r²SCAN gives orthorhombic ytterbium titanium sulfide (Yb$_{2}$TiS$_{4}$) in #65 a ΔH$_{f}$ of -2.09 eV/atom. GGA-PBE predicts that monoclinic AgAuP$_{2}$O$_{6}$ in #5 has a ΔH$_{f}$ of -1.46 eV/atom. HSE06 predicts that hexagonal yttrium platinum phosphide (YPtP) in #194 has a ΔH$_{f}$ of -1.54 eV/atom. r²SCAN predicts that Li2HgSb in P4/nmm has a ΔH$_{f}$ of -0.34 eV/atom.